Calculated properties

MgCuSnS4 (Imma), neutral Va_S center (next to 1 Cu, 2 Mg and 1 Sn), 28-atom cell by r2SCAN → mean outward NN displacement Δr around the defect 0.391 Å, maximum host-atom displacement 0.735 Å
Nb8Pd (I4/mmm), neutral Pd_Nb center (8-fold site), 27-atom cell, Pd-rich by PBEsol → formation energy -0.32 eV
VNi2Si3 (P-4m2), Ti substituting for V, 1 in 4 by PET-OMat-S (machine-learned potential) → substitution energy -0.95 eV
Ni5Sb2 (P-1), Sn_Sb center (10-fold site), 1 in 8 by r²SCAN+rVV10+SOC → density of states within about 0.4 eV of the Fermi energy 0.723 states/eV per atom